Computed values

Within DFT-PBEsol, HfTiCrSi2 (space group Cmmm) is found to have a transverse acoustic velocity v_T in polycrystalline form of 3.384 km s⁻¹ and a θ_D from the mean sound velocity of 458.1 K. A neutral Pd vacancy (site 1 of 3) in Ca2Pd4CuAs3 (space group P-4m2) (30-atom cell) was studied in DFT (r2SCAN), where its DOS within ~0.4 eV of E_F equals 0.472 states/eV per atom.